Simulation summary

Zr2TiGa (space group P4/mmm, #123) | r2SCAN | formation energy: -0.34 eV/atom
zinc-blende GaP (space group F-43m) | r²SCAN shifted to the HSE06 gap | refractive index at long wavelengths: 2.97 | electronic permittivity: 8.84 | refractive index at 589 nm: 3.24 | onset of direct absorption at 1 per μm: 2.84 eV | calculated onset above band gap: 0.58 eV | onset of direct absorption at 10 per μm: 3.56 eV; vs experiment: refractive index = 3.37 (sphalerite), electronic permittivity = 9.11 (zincblende, 300 K, derived from refractive index data)
Y3Pt3InSn2 (space group Amm2, #38) | r2SCAN | mean interband ε2 from 800 to 2500 nm: 15
Sc2Fe3Ga4 (space group Fmmm) | r2SCAN | formation energy: -0.37 eV/atom
CaPt2AlGe (space group P4/nmm, #129) | r2SCAN | states at the Fermi level per eV per atom of its element (Ca 3d): 0.39 | states at the Fermi level per eV per atom of its element (Pt 5d): 0.49 | states at the Fermi level per eV per atom of its element (Al 3p): 0.49 | states at the Fermi level per eV per atom of its element (Ge 4s): 0.044 | states at the Fermi level per eV per atom of its element (Ge 4p): 0.56
Ca2YNbO6 (space group P21/c, #14) | r2SCAN | mean electron effective mass: 1.20 m_e
LaMgAg2 (space group R-3m, #166) | r2SCAN | quadrupole coupling size (Mg): 8.76 MHz | highest NQR line (Mg): 2.63 MHz | field gradient Vzz (Ag): 7.42 ×10²¹ V/m² | field gradient's asymmetry (Ag): 0.00
Ni7GaBi2As2 (space group I4/mmm, #139) | r2SCAN | interband ε2 (0.5 eV): 67 | interband ε2 (0.75 eV): 59 | interband ε2 (1 eV): 55 | interband ε2 (1.25 eV): 48 | interband ε2 (1.5 eV): 33 | interband ε2 (2 eV): 21
W2MnB2 (space group Immm, #71) | r2SCAN | states at Fermi level with spin-orbit coupling: 0.44 per eV per atom | cohesive energy with spin-orbit coupling: 6.53 eV/atom
Mg4Pd2CuAg (space group R-3m) | r2SCAN | plasma frequency: 7.96 eV | rms Fermi velocity: 11.1 ×10⁵ m/s | resistivity times mean free path: 8.80 ×10⁻¹⁶ Ω m² | lowest plasma frequency: 7.82 eV | highest plasma frequency: 8.02 eV | resistivity times mean free path along best axis: 8.67 ×10⁻¹⁶ Ω m²
MgCo (space group P4/nmm, #129) | r²SCAN+SOC | magnetic anisotropy constant: -1.97 MJ/m³ | magnetic anisotropy energy: -0.38 meV per magnetic atom | spin magnetisation: 0.67 T
Cs3TlMo2O8 (space group P-3m1, #164) | r2SCAN | mean electron effective mass: 3.60 m_e